PBEsol on r2SCAN geometries predicts that Ti-site Zn in amorphous Ti35Al15N50 (site average) (remark: not checked against measurements; a learned potential made the glass; other atoms move most in some hops; only 2 sites gave a value; sites were chosen for an easy hop of the host's atom) has a ΔE‡ for the hop into a neighboring Ti vacancy of 0.52 eV.